| formula | space group | theory | remark | net spin moment [Bohr magnetons per atom] |
|---|---|---|---|---|
| KAlO₂ (potassium aluminate) | Pna2₁ | GGA-PBE | - | 0.00 |
| CsZnSbTe | P4/nmm | GGA-PBE | - | 0.00 |
| RhF₄ (rhodium tetrafluoride) | Fdd2 | r2SCAN meta-GGA | - | 0.20 |
| Mo₃Si₄N₉ | P6̄m2 | GGA-PBE | - | 0.00 |
| Ta₂Si₄C₇ | P3̄m1 | GGA-PBE | - | 0.00 |
| CsAgCl₂ | Cmce | r2SCAN meta-GGA | - | 0.00 |
| KBaCo₄P₄ | Cmmm | r2SCAN meta-GGA | the magnetic order is undecided | 0.14 |
| CsEuBr₃ (cesium europium bromide) | Pnma | r2SCAN+rVV10 | the magnetic order is undecided | 1.40 |
| Ta₅NbCN₂ | Cm | r2SCAN meta-GGA | - | 0.00 |
| V₆Ir₆Be₂Ge₅ | P3m1 | r2SCAN meta-GGA | - | 0.00 |
| NaPtAs | P4/nmm | r2SCAN meta-GGA | - | 0.00 |
| K2Pt | P63/mmc | r2SCAN+rVV10 | - | 0.00 |